rhombohedral In3Al2P2As3 (R3m), using the In3Ga2P2As3 cell parameters / r2SCAN meta-GGA / average nearest-neighbour interatomic distance 2.492 Å / average distance from the Al site to its 4 nearest neighbors 2.484 Å
IrO2 (P42/mnm), +1% uniaxial strain along [001] / r2SCAN meta-GGA / average DOS within approximately ±0.2 eV of the Fermi level 0.473 states/eV per atom / strain energy Es 1.764 meV atom⁻¹ / uniaxial stress σ (positive in tension) 5.340 GPa
PbSnSSe (R3m) / SCAN (remark: doubtful: it includes the strain energy of another functional's geometry) / ΔEf -0.5 eV atom⁻¹
orthorhombic Ba2ZrGeO6 (Amm2) / DFT-LDA (remark: doubtful: it includes the strain energy of another functional's geometry) / ΔEf -3.2 eV atom⁻¹
monoclinic In3Se2S (Cm), under biaxial strain of +2% in the (100) plane, other dimensions fixed / PBE0@PBE (remark: doubtful: the step to a band edge, which was taken from another method's bands, may not hold here) / calculated Eg^dir 1.444 eV
trigonal Mg2STe (P3m1), (11-20) in-plane biaxial strain of +1% / DFT (PBEsol) (remark: without LO-TO splitting) / top zone-centre optical mode 339 cm^-1
breithauptite (nickel monoantimonide) / DFT (PBEsol) / average DOS within approximately ±0.2 eV of the Fermi level 0.523 states/eV per atom / mean Fermi velocity ⟨vF⟩ 6.562 10⁵ m/s
orthorhombic Ir3Co5 (Fmm2), under biaxial strain of -3.6% in the (100) plane, other dimensions fixed / DFT (PBEsol) (remark: doubtful) / magnetic moment per atom 0.8 Bohr magnetons per atom
Ba2Cu2PSb (P-6m2), +2% biaxial strain in the (0001) plane, other dimensions held / DFT (PBEsol) (remark: doubtful) / average DOS within approximately ±0.2 eV of the Fermi level 0.199 states/eV per atom / strain energy Es 8.702 meV atom⁻¹
Pt6PbSb (P4/mmm), -1.5% uniaxial strain along [110] / DFT (PBE) / average transverse strain 0.609 %
hexagonal zinc telluride (P6422), (0001) in-plane biaxial strain of +2.25% / WC (remark: doubtful: the gap is so narrow that the bands may be crossed or inverted) / calculated band gap Eg 0.0 eV [measured: unstrained ZnTe (sphalerite, F-43m): band gap 2.2 eV]
lonsdaleite-type elemental tin, P63/mmc starting geometry / TPSS / average DOS within approximately ±0.2 eV of the Fermi level 0.047 states/eV per atom
triclinic MnZn7Ge4O16 (P-1) / r2SCAN meta-GGA / maximum spin magnetic moment on a single atom 4.550 Bohr magnetons
SnSiC2 (R3m) / DFT (PBE) / harmonic mean of the directional hole effective masses 0.407 m₀
tetragonal NaLiPdH4 (I-4m2) / DFT (PBE) / theoretical density 2.868 g/cc / average nearest-neighbour interatomic distance 1.860 Å / length of lattice vector a 5.117 Å / lattice parameter c 6.208 Å / average distance from the Li site to its 8 nearest neighbors 2.389 Å
tetragonal Ga5PAs4 (I-4m2) / DFT (PBEsol) / theoretical density 5.096 g/cc / average nearest-neighbour interatomic distance 2.426 Å / length of lattice vector a 3.975 Å / lattice parameter c 28.02 Å / average distance from the Ga site to its 4 nearest neighbors 2.432 Å